Simulation summary

Q: What does rev-vdW-DF2 give for W substituting for Mo (next to 5 Se and 1 Te) in NbMo3Se7Te [P1] (1 in 6) (remark: doubtful: it includes the strain energy of another functional's geometry)?
A: The substitution energy E_sub is 0.28 eV.

Q: What does mBEEF give for Se_P (next to 1 Al and 3 In) in monoclinic AlIn3P2Sb2 [Pm] (1 in 8) (remark: doubtful: it includes the strain energy of another functional's geometry)?
A: The substitution energy E_sub is 0.48 eV.